Calculated properties

crystal & space group & method & result \\
\hline
Gd$_{2}$I$_{2}$Sn & P$\bar{3}$m1, trigonal & r2SCAN+rVV10 & B$_{0}$ 24 GPa \\
MgRh$_{4}$SnZn$_{2}$ & R$\bar{3}$m, rhombohedral & DFT-r2SCAN & ΔE$_{f}$ -0.6 eV per atom \\
triclinic MnY₆Br₁₀ & P1̄, No. 2 & r2SCAN+rVV10 shifted to the HSE06 gap & calculated absorption edge offset above E$_{g}$ 0.13 eV; threshold energy for direct absorption of 10 per micrometer 1.62 eV; direct-transition absorption coefficient α(589 nm) 11 per μm; maximum theoretical PV efficiency for a 0.5-micrometer-thick absorber (direct absorption only) 13.1 % \\
La$_{2}$P$_{3}$Y & P$\bar{3}$m1, trigonal & r2SCAN+rVV10 & ΔE$_{f}$ -1.8 eV per atom \\
Na5(CN2)3 & Im-3m & DFT-r2SCAN & B$_{0}$ 49 GPa \\
Ag$_{2}$Cl$_{6}$KSc & R3, rhombohedral & r2SCAN+rVV10 & m$_{h}$ (∥ ab) 2.5 m₀; hole effective mass along [001] 1.7 m₀ \\
CrNd$_{2}$O$_{6}$Sc & P2$_{1}$/c, monoclinic & r2SCAN+U & total magnetic moment μ$_{tot}$ excluding 4f electrons 0.00 μB per formula unit \\
Al$_{8}$Co$_{4}$Sr & I4/mmm, tetragonal & DFT-r2SCAN & ε′(633 nm) 1.5; imaginary dielectric function ε$_{2}$(633 nm) 15 \\